Simulation summary

With r2SCAN+rVV10//rev-vdW-DF2, we obtain for the reaction CH3CHCH* → CH3CCH* + H* on Mo(321) (remark: the same calculation in rev-vdW-DF2 missed its lab check; no saddle was found on the path) a ΔE_max of the proposed path vs. adsorbed reactant of 0.18 eV.
Calculations on the reaction Ir(Cp)* → Ir* + (Cp)* on Ir(211) with r2SCAN+rVV10//rev-vdW-DF2 (remark: the same calculation in rev-vdW-DF2 missed its lab check; no saddle, and the path may rise further) yield a ΔE_max of the proposed path vs. adsorbed reactant of 0.65 eV.